Calculated properties

Task: estimate the r²SCAN result for Al on the Si site at the coincidence interface between B20 CoSi(001) and O-terminated α-quartz SiO2(0001) (area per solute 1.54 nm², supercell with 8:7 surface cells, rotation angle 0°, in-plane strains in SiO2 of 2.9% and 1.8%) (remark: not checked against measurements; an idealized interface, with no sites tried inside the SiO2; the partner has distorted; the host has moments that may be an artifact; the interface was relaxed in a higher electronic state; the conductor would break within itself first; the fracture surfaces are metastable; the bare oxygen-rich face may have a lower form).
Answer: free-surface segregation energy from a substitutional site in bulk CoSi (negative if bound) (solute on the CoSi fracture surface) -0.46 eV